Simulation summary

We ran PBEsol ΔSCF on r2SCAN+rVV10 geometries on a surface Zn atom (bonded to 3 O, and to F of the adsorbate; 1.7 Å below the adsorbate-free surface's top heavy atom) beside intact adsorbed SiF4 on clean amorphous InGaZnO4 surface (coverage 0.86 per nm²) (remark: its lab check passed, but had no case like this; one small patch, and a learned potential made the glass) and found that its core-level Zn 2p3/2 binding-energy shift (relative to the substrate's own line) is 0.79 eV.

We ran HSE06 ΔSCF on r2SCAN+rVV10 geometries on a surface Zn atom (bonded to 3 O, and to O of the adsorbate; 1.4 Å below the adsorbate-free surface's top heavy atom) beside the adsorbed product of the step O-H* + MoO2Cl2 → O-MoO2Cl* + HCl on hydroxylated (0001) surface of wurtzite ZnO with 5.6 bridging OH groups per nm² (coverage 0.92 per nm²) (remark: its lab check passed, but had no case like this; the slab has an unscreened polarization field; the slab's own field lowers the top's lines by roughly 0.2 eV against the substrate's; the product may have lower forms) and found that its core-level Zn 2p3/2 binding-energy shift (relative to the substrate's own line) is 0.34 eV.

When a Zn atom (bonded to 2 C) of gaseous diisopropylzinc (Zn(iPr)2) (isolated molecule) is calculated with HSE06 ΔSCF on r2SCAN+rVV10 geometries (remark: its lab check passed, but lacked some of these elements), the core-level Zn 2p3/2 binding-energy shift (relative to Zn bonded to 2 C in gaseous ZnMe2) is -0.45 eV.

We ran RPBE ΔSCF on r2SCAN+rVV10 geometries on a Zn atom (in CH3Zn; bonded to C, and to 3 Ir of the surface) of reacted ZnMe2 (split into CH3Zn (on Ir) and CH3 (on Ir)) on Ir(111), with a quarter layer of O in fcc hollows (2×2) (coverage 0.98 per nm²) (remark: not checked against measurements; other products may be lower) and found that its core-level Zn 2p3/2 binding-energy shift (relative to Zn bonded to 2 C in gaseous ZnMe2, after adding the adsorbate-free surface's work function) is -2.16 eV.

When a Zn atom (in C2H5Zn; bonded to C, and to 2 Ru of the surface) of reacted ZnEt2 (split into C2H5Zn (on Ru) and C2H5 (on Ru)) on pristine RuAl(110) (coverage 1.00 per nm²) is calculated with r2SCAN ΔSCF on r2SCAN+rVV10 geometries (remark: not checked against measurements; other products may be lower), the core-level Zn 2p3/2 binding-energy shift (relative to Zn bonded to 2 C in gaseous ZnEt2, after adding the adsorbate-free surface's work function) is -2.84 eV, the initial-state part of the Zn 2p3/2 shift (relative to Zn bonded to 2 C in gaseous ZnEt2, after adding the adsorbate-free surface's work function) is 0.48 eV and the final-state (screening) part of the Zn 2p3/2 shift (relative to Zn bonded to 2 C in gaseous ZnEt2, after adding the adsorbate-free surface's work function) is -3.32 eV.

We ran RPBE ΔSCF on r2SCAN+rVV10 geometries on a Zn atom (in CH3Zn; bonded to C, and to 3 Cu of the surface) of reacted ZnMe2 (split into CH3Zn (on Cu) and CH3 (on Cu)) on bare Cu(111) slab (coverage 1.14 per nm²) (remark: not checked against measurements; other products may be lower) and found that its core-level Zn 2p3/2 binding-energy shift (relative to Zn bonded to 2 C in gaseous ZnMe2, after adding the adsorbate-free surface's work function) is -2.66 eV.